ordered Mg₀.₅Cd₀.₅SiSbAs [No. 5]
functional: AM05+SOC
remark: doubtful: it includes the strain energy of another functional's geometry
E_f: -0.06 eV/atom

orthorhombic Sb2Se3 [Pnma]
functional: SCAN
remark: doubtful: it includes the strain energy of another functional's geometry
E_f: -0.24 eV/atom
measured: formation enthalpy -127.6 kJ/mol (orthorhombic, 298 K)

SnV3C2Ge2 [Pmm2]
functional: SOGGA
near-Fermi-level density of states (DOS, window half-width ≈ 0.2 eV): 0.818 states/eV per atom
spin polarisation near the Fermi level: 3.53 %
largest local magnetic moment (spin contribution): 1.024 μB

InGaS₃ [No. 36], (010) plane strained biaxially by -0.75%
functional: HSE06+D3
lowest zone-centre optic mode frequency (negative when imaginary): 39.06 cm^-1

ordered BaPdTe₀.₇₅Se₀.₂₅ [No. 44]
functional: DFT-r2SCAN
average distance from Se to its 3 nearest neighbors: 2.667 Å

Si2Al [P4/mmm], on the lattice of Ga2Al
functional: WC
remark: doubtful
average Fermi velocity: 10.94 10⁵ m/s

SnSi3 [P3m1], at 1 GPa
functional: DFT-HSE06
calculated bandgap: 0.47 eV

PbHgTe₂ [No. 31], at 1 GPa
functional: PET-OMat-S (machine-learned potential)
V/N: 33.7 A^3/atom

ordered Ta₀.₂₅Nb₀.₇₅Mo [No. 47]
functional: DFT-r2SCAN
largest Mo–ligand distance in the first coordination shell: 2.793 Å

MgCdGe₂BiAs₃ [No. 1]
functional: DFT-PBEsol
E_f: -0.06 eV/atom

NiMoO₃ [No. 148], (0001) plane strained biaxially by +1%
functional: DFT-PBEsol
magnetization M: 0.21 μB/atom

Hf₄CuGa [No. 97], in the unit cell of Ta₄CuGa
functional: DFT-r2SCAN
lowest zone-centre optic mode frequency (negative when imaginary): 75.86 cm^-1